gaseous CF3CFCFCF2 by ωB97M-V//ωB97X-D3(BJ) (remark: not checked against measurements) → adiabatic ionization energy 8.36 eV
a-InGaZnO4 (low density, 5.24 g/cc), Ga atom (bonded to 5 O; 2.68 Å from the defect) at an O vacancy (charge +2; the missing O was bonded to 2 Ga and 1 Zn; nearest metals Zn at 2.3 Å, Ga at 2.5 Å, Ga at 2.7 Å, In at 3.3 Å and Ga at 3.8 Å) by HSE06 on r²SCAN geometries (remark: such values missed their lab check; a learned potential made the glass; includes a lasting rearrangement of the glass) → C_Q(⁷¹Ga) 25.8 MHz
zinc blende GaSb (No. 216), In on the Ga site (In_Ga), 1 × 10²⁰ neutral defects per cubic centimeter by PBEsol (partly with r²SCAN force constants) + T-matrix and Boltzmann transport (remark: the same calculation in r2SCAN missed its lab check; the host's gap nearly or wholly closes in this functional) → lattice contribution to the thermal conductivity at 200 K 31.3 W/(m·K), lattice contribution to the thermal conductivity at 400 K 15.8 W/(m·K), lattice contribution to the thermal conductivity at 600 K 10.1 W/(m·K)
CF on Ir(111) with one fcc-hollow O per four surface Ir atoms in a (2×2) arrangement, non-dissociative adsorption, θ = 0.98 nm⁻² by vdW-DF2 (remark: not checked against measurements; at best metastable, as a reacted form is lower in r2SCAN+rVV10; a bond of the surface opens) → E_ad (negative values indicate attraction to the surface) -4.55 eV
deprotonation of [NbO(H2PO4)(OH)2(H2O)2] in water to give [NbO(HPO4)(OH)2(H2O)]⁻, H2O and H⁺, ligand, in any protonation state: phosphate by ωB97M-V/SMD//B3LYP-D4 with 12 explicit outer waters (remark: this method missed its lab check; the method's mean absolute error on like measurements is 1.6 log units) → pK_a at 25 °C 5.9, standard molar Gibbs energy of reaction at 25 °C 33.6 kJ mol⁻¹
lone Si ad-atom on Ta(110) by DFT-PBEsol (remark: not checked against measurements) → adatom adsorption energy, E_ads = E(slab+atom) − E(slab) − E(atom) -5.771 eV
Br2 adsorbed on the clean, buckled-dimer Si(100)-p(2×2) surface, coverage 0.85 per nm², reacted: split into 2 × Br (on Si), 1 Br-Br bond opened by r²SCAN+rVV10 (remark: this method missed its lab check) → reactive chemisorption energy, gas-phase reference (negative = exothermic) -4.94 eV
Al(dmap)I adsorbed on Al-terminated θ-CuAl2(001), dmap: 1-dimethylamino-2-propoxide by r²SCAN+rVV10//rev-vdW-DF2 (remark: the same calculation in rev-vdW-DF2 missed its lab check) → formation energy (against Al(s), CH4(g), H2O(g), NH3(g), HI(g) and H2(g)) 0.73 eV
5-atom Cu cluster on bare Si0.5Ge0.5(100), with buckled dimers (p(2×2)), lowest-lying isomer found, unreacted with the support by DFT-PBEsol (remark: the same calculation in r2SCAN+rVV10 missed its lab check; an atom lies within the surface; rests on an intact structure that is metastable against reacting with the surface) → energy gain per atom on clustering of isolated adatoms (positive if clustering is favourable) 0.56 eV, energy required to detach a single atom from the cluster onto the bare surface as an isolated adatom 0.69 eV, E_f/atom, referenced to the bulk metal 0.60 eV, average binding energy per atom of the supported cluster, free-atom reference (positive = bound) 3.48 eV, E_3 + E_2 − E_N (adsorbed clusters, N the total number of atoms) 0.69 eV
interstitial O in amorphous Ga2O3, at a site where it rests at charge 0 as a peroxide ion, with O bonded to Ga at 1.88 Å, Ga at 2.15 Å, and O bonded to Ga at 1.98 Å, Ga at 2.08 Å, Fermi level at the conduction band minimum, against ½O2 by DFT-HSE06 (remark: a learned potential made the glass; not checked against measurements, and a related check on crystals missed; one site in one model) → formation energy in charge state 0 0.98 eV, formation energy in charge state -2 -2.54 eV
gaseous AlMe2(NEt2), name: (diethylamido)dimethylaluminium by ωB97X-D3(BJ) → zero point energy (ZPE) 5.757 eV
the reaction CO* → C* + O* on Ni/Si-terminated NiSi(111) precovered with 13.0 Si per nm², 1.16 nm² cell by rev-vdW-DF2 (remark: this method missed its lab check on clean surfaces' barriers; the surface itself rearranges) → reaction barrier measured from the adsorbed reactant 0.57 eV, E_a of the reverse step, with the products adsorbed apart as the reference 2.02 eV, apparent activation energy relative to the gas-phase reactant 0.28 eV
reaction of adsorbed cyclo[C(CCH)CHCH(O)CHCH] with adsorbed O to adsorbed cyclo[C(CC)CHCH(O)CHCH] and OH on Ru(10-11) by RPBE//rev-vdW-DF2 → ΔE‡ from the separately adsorbed reactants 1.80 eV
the reaction CH3N(CH)CH3* → CH3N(C)CH3* + H* on Al/Co-terminated CoAl(110) by r²SCAN+rVV10//rev-vdW-DF2 (remark: not checked against measurements; the slab's lower magnetic state isn't used) → energy of reaction with all species adsorbed separately -1.36 eV
half-Heusler MgAuSn (No. 216) by DFT-HSE06 (remark: not checked against measurements) → ρλ at constant λ 11.9 ×10⁻¹⁶ Ω m²
amorphous In-Ga-Zn-O (In:Ga:Zn = 5:1:3), Zn atom (bonded to 5 O; to 4 O without the defect; 3.66 Å from the defect) at an O vacancy holding one H (charge +1; as H on metal; the missing O was bonded to 3 In and 1 Zn; nearest metals Zn at 1.6 Å, In at 2.1 Å, In at 2.6 Å, Zn at 3.0 Å and In at 3.0 Å) by LAK on r²SCAN geometries (remark: such values missed their lab check; a learned potential made the glass) → ⁶⁷Zn quadrupolar coupling constant C_Q 35.6 MHz
clean (100) surface of MgO following HF adsorption to a coverage of 17.0 molecules/nm², reaction HF(g) → HF(surface, split or whole), 1.41 nm² supercell by r²SCAN+rVV10 (remark: not checked against measurements; a rebuilt layer, which a real surface needn't reach) → mean ΔE_rxn from zero up to this coverage -1.62 eV, average reaction energy from 11.4 per nm² to this coverage -1.37 eV
Hf2Si (No. 140), interstitial Si (Si_i) by DFT-r2SCAN (remark: not checked against measurements) → ΔV_m (c axis) 2.2 Å^3, effective attempt frequency from the Vineyard formula, c direction 1.6 THz, absolute value of the imaginary vibrational frequency at the transition state for the jump along the c axis 2.5 THz
alpha-quartz SiO2 (P3221), vacancy of Si next to interstitial Li, charge -2, spin 1/2, about C1 symmetry, nucleus: Si with 4 O at 1.60 to 1.64 Å, 1.6 Å from the atom with the most spin by DFT-HSE06 (remark: HSE06, which gave the structure, may spread the hole too far; the isotropic part lacks core polarization) → weakest principal silicon-29 hyperfine coupling 28.8 MHz, intermediate-magnitude principal value of the ²⁹Si hyperfine tensor 30.1 MHz, largest-magnitude principal component of A(²⁹Si) 33.3 MHz
transition state of the gas-phase oxygen transfer MoO2(acac)2 + CO → MoO(acac)2 + CO2, singlet path; acac: acetylacetonate by ωB97X-D3(BJ) (remark: spin-contaminated) → imag. freq. (abs. value) 1079 cm^-1, bond length d_Mo–C of the additional bond between the two reacting species 3.07 Å, Mayer bond order of the additional Mo–C bond between the two reactants 0.19, Hirshfeld group charge Q of the atoms originating from the first reactant 0.05 e, magnitude of the net spin population on the first reactant's atoms 0.35
chlorinated monoclinic HfO2(-111), with 2.3 terminal Cl and 6.9 bridging Cl per nm², MoCl5 adsorbed, 1.31 nm² cell by HSE06-D3(BJ)//r²SCAN+rVV10 (remark: not checked against measurements; includes the strain of a crowded layer) → E_ads of the molecule (negative = bound) -0.82 eV
reaction Mo(N(CH3)2)2* → Mo(CH3NCH2)(N(CH3)2)* + H* on Si-terminated Mo3Si(110) by rev-vdW-DF2 (remark: the barrier may be too low, as DFT didn't follow the whole path) → transition-state C–H bond length for the bond being broken 1.68 Å, ν_imag of the transition state (magnitude, slab frozen) 666 cm^-1, transition-state net Bader charge of the adsorbate -0.29 e, ZPE correction to the forward barrier -0.14 eV
the gas-phase oxidative addition Ir(C2H4)(acac) + NH3 → IrH(C2H4)(acac)(NH2), acac: acetylacetonate by ωB97X-D3(BJ) → Hirshfeld charge of the iridium atom in the product 0.27 e
decomposition of surface-bound CHCHCHCHCH to surface-bound CHCHCCHCH and hydrogen adatom on Mo(110) by rev-vdW-DF2 → transition-state C–H bond length for the bond being broken 1.54 Å, ν_imag of the transition state (magnitude, slab frozen) 970 cm^-1, transition-state net Bader charge of the adsorbate -1.97 e, ZPE correction to the forward barrier -0.19 eV